Computed values

We ran r2SCAN meta-GGA on an In atom (bonded to 6 O; to 5 O without the defect; 2.74 Å from the defect) at an O vacancy with two H 2.2 and 4.7 Å away (charge +2; as one H on metal and a hydroxyl; the missing O was bonded to 2 In, 1 Ga and 1 Zn; the metals nearest to the vacant site are Zn at 2.0 Å, Ga at 2.1 Å, In at 2.5 Å, In at 2.9 Å and Ga at 3.2 Å) in a-InGaZnO (In:Ga:Zn = 1:2:1) (remark: not checked against measurements; a learned potential made the glass; without the cell's charged background, about 0.2 eV higher per unit of positive charge; with the core hole its sign may differ) and found that its initial-state ΔBE(In 1s) vs. the In mean in the defect-free film is 0.65 eV and its ΔE_B(In 1s, initial state) with respect to the same site in the defect-free cell is 0.69 eV.
We ran r2SCAN meta-GGA on an In atom (bonded to 6 O; 3.68 Å from the defect) at an O vacancy (charge 0; the missing O was bonded to 4 In; nearest metals In at 2.0 Å, In at 2.0 Å, In at 2.5 Å, In at 2.6 Å and In at 3.3 Å) in amorphous In-Zn oxide (In:Zn = 2:1) (remark: not checked against measurements; a learned potential made the glass; it may ionize in a larger cell; includes a lasting rearrangement of the glass; with the core hole its sign may differ) and found that its initial-state ΔBE(In 1s) vs. the In mean in the defect-free film is 0.19 eV and its ΔE_B(In 1s, initial state) with respect to the same site in the defect-free cell is 0.26 eV.